DFT results

Q: What does transition-state theory on HSE06-D3(BJ)//r2SCAN+rVV10 give for the reaction Ta-O-H* + GaMe3 → Ta-O-GaMe2* + CH4 (next cycle's ligand exchange; following O-H* + TaCl5 → O-TaCl4* + HCl and then O-TaCl4* + H2O → O-TaCl3(OH)* + HCl and then O-TaCl3(OH)* + H2O → O-TaCl2(OH)2* + HCl and then O-TaCl2(OH)2* + H2O → O-TaCl(OH)3* + HCl and then O-TaCl(OH)3* + H2O → O-Ta(OH)4* + HCl; the grafted Ta is bonded to one O and one OH of the surface) on α-cristobalite SiO2(101) with 4.9 single silanols per nm² (1.63 nm² cell) (remark: r2SCAN+rVV10 missed its lab check on barriers; other bonds change too)?
A: The log10 k for the surface reaction of the adsorbed reactant (k in s⁻¹, 300 °C) is 6.3 and the log10 k for the surface reaction of the adsorbed reactant (k in s⁻¹, 400 °C) is 7.2.

Q: What does LAK on r2SCAN geometries give for a Ga atom (bonded to 5 O at 1.88 to 2.07 Å) in amorphous Ga-Zn oxide (Ga:Zn = 5:1) (defect-free, quenched sample 7) (remark: such values missed their lab check; a learned potential made the glass; the sign means little, as η is near 1)?
A: The ⁷¹Ga C_Q is -22.6 MHz.

Q: What does rev-vdW-DF2//r2SCAN+rVV10 give for the reaction S(g) → S(surface) on initially bare CoSi2(111), ending in a Si-Co-Si trilayer, after adsorbing 8.2 S per nm² (1.10 nm² cell) (remark: not checked against measurements; a rebuilt layer, which a real surface needn't reach)?
A: The mean ΔE_rxn from zero up to this coverage is -4.44 eV.

Q: What does BEEF-vdW on rev-vdW-DF2 geometries give for an ordered monolayer of the amine C18H39N (R-NH2 → RNH2*, R = octadecyl) on bare WC(0001), ending in W (grafting density 5.47 molecules/nm², 2 per simulation cell) (remark: not checked against measurements)?
A: The monolayer formation energy per molecule from the uncoated substrate and the vapor (negative values favorable) is -1.86 eV and the substrate workfunction (WF) before SAM deposition is 5.09 eV.

Task: estimate the r2SCAN with HSE06 band edges + a polaron self-interaction correction result for P on the S site in ordered ZnSe0.25S0.75 (space group P-43m) (ordered alloy, at the chemical-potential limit that minimizes the defect formation energy, μ_P = -0.4 eV and μ_S = -1.77 eV referenced to the elements) (remark: not checked against measurements).
Answer: formation energy at the VBM for charge state 0 1.19 eV

Q: What does rev-vdW-DF2 give for the band of the W-O stretch of O bonded to Mo and W (mixed with the Mo-O stretch of O bonded to Mo and W; one mode per cell) at the reacting site after the step MoO2Cl2 → MoOCl2* + O* on bare tungsten (110) substrate (in-plane cell area of 1.1 nm²) (remark: such values missed their lab check in r2SCAN+rVV10; the product may have lower forms)?
A: The band position (harmonic approximation) is 441 cm^-1.

Task: estimate the harmonic transition-state theory on r2SCAN+rVV10//rev-vdW-DF2 result for dissociation of adsorbed AlH(CH3)2 into Al(CH3)2* and H* on the Al/Ni-terminated (110) surface of NiAl at an EtCp precoverage of 3.0 nm⁻² (in-plane cell area 1.64 nm²) (remark: the same calculation in rev-vdW-DF2 missed its lab check on clean surfaces' barriers; the layer rearranges into a higher form than its reference, and a lower one may exist; any barrier to entering the layer is left out).
Answer: log₁₀ of the reaction probability per gas-surface collision at 300 °C, without blocking by the layer 0.0

Task: estimate the PBE0-D3(BJ)//ωB97X-D3(BJ) result for the gas-phase reaction TaBr5 + PH3 → Ta(PH2)Br4 + HBr (remark: the same calculation in ωB97M-V missed its lab check on transition metals' reaction enthalpies).
Answer: ΔH_rxn at 298 K 72.8 kJ/mol

Q: What does r2SCAN molecular dynamics give for one impact of a neutral 25 eV Kr atom on H-Si(100)(2×1) with one Si-H bond on each dimer atom (normal incidence, b = 1.92 Å and 0.14 Å to Si atoms at 1.2 Å and 2.5 Å below the top respectively, T_s = 0 K, depth counted from the highest atom of the host, positive below) (remark: one trajectory, not a mean)?
A: The nearest-neighbor distance of the projectile at t = 1.3 fs is 3.13 angstrom, the nearest-neighbor distance of the projectile at t = 9.8 fs is 2.88 angstrom, the nearest-neighbor distance of the projectile at t = 18.4 fs is 2.80 angstrom, the nearest-neighbor distance of the projectile at t = 27.1 fs is 2.91 angstrom, the nearest-neighbor distance of the projectile at t = 35.9 fs is 2.51 angstrom and the nearest-neighbor distance of the projectile at t = 45.4 fs is 2.23 angstrom.

Q: What does harmonic transition-state theory on r2SCAN+rVV10//rev-vdW-DF2 give for the cleavage of SiH3Cl* into SiH3* and Cl* on the (111) face of Ni/Si-terminated NiSi predosed with 1.3 iPr-amd per square nanometre (1.54 nm² cell, iPr-amd: N,N'-diisopropylacetamidinate) (remark: the same calculation in rev-vdW-DF2 missed its lab check on clean surfaces' barriers; only an estimate, as no saddle converged)?
A: The log10(k_rev/s⁻¹) at 300 °C, per site at unit coverages is 0.5 and the log₁₀ of the reaction probability per gas-surface collision at 300 °C, without blocking by the layer is -0.2.

Q: What does r2SCAN+rVV10 give for the band of the symmetric C-H stretch of CH2 bonded to two C (one mode per cell) at the reacting site after the step O-H* + Si(nPr)Cl3 → O-Si(nPr)Cl2* + HCl on hydroxyl-covered (0001) face of alpha-Al2O3 with 15.3 bridged OH groups/nm² (in-plane cell area of 1.4 nm²) (remark: such values missed their lab check in r2SCAN+rVV10; the product may have lower forms)?
A: The band position (harmonic approximation) is 3023 cm^-1, the ν_anh (Morse estimate) is 2895 cm^-1 and the harmonic freq. (deuterated, H → D) is 2203 cm^-1.

Q: What does HISS give for Bi on the Ti site in anatase titanium dioxide (space group I4_1/amd) (spin magnetic moments of 0 and 1 μB in charge states +1 and 0, respectively) (remark: one charge is never the lowest (negative U))?
A: The ΔQ (+1/0) is 1.48 amu^½ Å and the max. atomic displacement, +1/0 is 0.13 angstrom.